We ran DFT-PBEsol on ordered Hf₀.₄Zr₀.₆C(100) (C2/m, no. 12) (d_slab = 9.5 Å) and found that its surface energy γ is 4.00 J/m^2. When Y₃PtPd₂Sn₃(101̄0) (P6̄2m, no. 189) (d_slab = 12.9 Å) is calculated with DFT-HSE06 (remark: doubtful: it includes the strain energy of another functional's geometry), the surface energy γ is 1.34 J/m^2. When Y₂Ni₆B(111) (Fm3̄m, no. 225) (d_slab = 13.4 Å) is calculated with vdW-DF3-opt2 (remark: doubtful: it includes the strain energy of another functional's geometry), the surface energy γ is 1.55 J/m^2. When Na₅InO₄(100) (Pmmn, no. 59) (d_slab = 11.0 Å) is calculated with r²SCAN+rVV10 (remark: doubtful: it includes the strain energy of another functional's geometry), the surface energy γ is 1.00 J/m^2. When the (0001) surface of Pd3AuSn2Sb6 (R-3) (11.3 Å film) is calculated with r²SCAN+SOC (remark: doubtful: it includes the strain energy of another functional's geometry), the surface energy γ is 0.64 J/m^2. When Fe₅Co₂(101̄1) (R3̄m, no. 166) (d_slab = 10.1 Å) is calculated with MACE-MPA-0 (machine-learned potential), the surface energy γ is 2.87 J/m^2. When the (100) surface of RbAgO2 (C2/c) (16.3 Å film) is calculated with DFT-r2SCAN, the surface energy γ is 0.48 J/m^2. We ran DFT-HSE06 on the (010) surface of Pt3S2Se2Te2 (C2/m) (7.7 Å film) (remark: doubtful: it includes the strain energy of another functional's geometry) and found that its surface energy γ is 0.83 J/m^2.